Simulation summary

r2SCAN+rVV10 predicts that the (201) surface of Sr3GaP3 in Cmce (ending in Sr over P, Sr, P, Ga, Sr, P and Sr, from the bulk band edges) has an E_vac − E_VBM of 3.36 eV. r2SCAN on a learned potential's paths gives Pb interstitial migration in tetragonal PbTiO3 in P4mm (ion charge: 2, path: the easiest that leads in all three directions) an energy barrier for 3D migration of 1.16 eV. r2SCAN with HSE06 band edges gives antisite K on the Cd sublattice in K3Cd2SbO6 in C2/m (remark: further charges may be stable) an unpaired electron number in the q = 0 state of 1 and an unpaired electron number in the q = -1 state of 0.00. r2SCAN with HSE06 band edges gives a K-for-Ra substitution in Ra2B5O9I in Pnn2 (site 4c at 0.22 0.55 0.15) (remark: further charges may be stable) an unpaired electron number in the q = 0 state of 1 and an unpaired electron number in the q = -1 state of 0.00. DFT-r2SCAN gives the V3CP(100) surface in Cmcm (terminated by V3CP over V3CP) an outward shift δz of outer V atoms with respect to mid-slab of -0.18 Å, an outward shift δz of outer C atoms with respect to mid-slab of -0.07 Å and an outward shift δz of outer P atoms with respect to mid-slab of 0.21 Å. DFT-r2SCAN gives the ordered Y3PSe1.5S0.5(001) surface in C2/m (terminated by half a layer of S over Y) an outward shift δz of outer S atoms with respect to mid-slab of -0.06 Å. DFT-r2SCAN predicts that a Zn–vacancy defect pair (Zn_In–Va_In) in bixbyite In2O3 in Ia-3 has a binding energy of the complex (positive if bound) for Zn_In (q = -1) + Va_In (q = 0) → (Zn_In–Va_In) (q = -1) of 0.48 eV. DFT-HSE06 predicts that a vacancy of Zn next to a vacancy of Zn in InGaZnO4 in P2/m (an ordered alloy) (remark: v_Zn–v_Zn(0) can rearrange into a lower defect; v_Zn–v_Zn can rearrange into a lower defect; the host may rearrange around v_Zn(0)) has a binding energy of the complex (positive if bound) for neutral pair from neutral constituents of 1.95 eV. DFT-HSE06 predicts that the CuInGeSe4(001) surface in I-4 (terminated by Ge over 2 Se, from the bulk band edges) has an EA of 3.97 eV. r2SCAN+rVV10 with HSE06 band edges gives Cl on S's site in Rb2GeS3 in C2/m (site 4i at 0.39 0 0.59, in the growth that favours it most) a formation energy for EF in the middle of the band gap of 0.98 eV. DFT-r2SCAN gives the SrCu4Sn2(101) surface in I4/mcm (terminated by Cu over Sn) an E_surf of 0.97 J/m². r2SCAN+rVV10 gives the Ba2As(110) surface in I4/mmm (terminated by half a layer of Ba over BaAs) an outward shift δz of outer Ba atoms with respect to mid-slab of 0.12 Å. DFT-r2SCAN predicts that the (001) surface of MgCd in Pmma (ending in Mg over Cd) has an E_surf of 0.63 J/m². r2SCAN+rVV10 gives the C30H28CuN8O6S2(1-11) surface in P-1 (terminated by H (out of C2H2) over H (out of CH), O, half a layer of C4H6, H, C (out of CH), H, H2N, C2H (out of C2H2) and C, from the bulk band edges) an E_vac − E_VBM of 5.75 eV. DFT-r2SCAN predicts that a disordered solid solution of Pt2Al2.25In0.75 in P-3m1 has a mean atomic volume of 17.0 Å³ per atom. DFT-r2SCAN gives the Cu2ZrTe2S(40-1) surface in C2/m (terminated by Te over half a layer of Cu and Te, from the bulk band edges) an EA of 4.16 eV.